Crystal, System, Functional, Remark, Area-normalised count of contacts from film aluminum to electrode nitrogen [per nm²], Minimum distance between Al in the film and N in the electrode [Å], Average Al(film)–N(electrode) contact distance [Å], Area-normalised count of contacts from film aluminum to electrode vanadium [per nm²], Minimum distance between Al in the film and V in the electrode [Å], Average Al(film)–V(electrode) contact distance [Å]
wurtzite-type AlN(0001) capacitor with N-terminated VN(111) electrodes at zero bias, "8 cation planes thick, rock-salt VN strained to fit the film, abrupt single-domain model, at the interface that the polarization points toward", r²SCAN+rVV10, not checked against measurements; the electrode is strained by up to 5.6%; an electrode reconstructed, 12.0, 1.90, 1.98, 10.3, 2.92, 3.06